Computed values

formula, space group, theory, volume [Å³ per atom]
Mg6NiAu5, No. 65, r²SCAN, 16.9